Calculated properties

Pr2Cu2O5 (space group Pbam, no. 55) / r2SCAN meta-GGA / bulk over shear modulus 2.33 / longitudinal sound speed 5.46 km/s / transverse sound speed 2.85 km/s / mean sound speed 3.19 km/s / Debye temperature 413 K / minimum lattice thermal conductivity 1.2 W/(m K)
Ba2Pd6ZnSn (space group C2/m, no. 12) / r2SCAN meta-GGA / states at Fermi level with spin-orbit coupling 0.29 per eV per atom
BaGa2As (space group Cm, no. 8) / r2SCAN+rVV10 / permittivity at 633 nm (ε1) 13 / permittivity at 633 nm (ε2) 18
CaCuAuGa2 (space group I-4m2, no. 119) / r2SCAN meta-GGA / volume 19.0 Å³/atom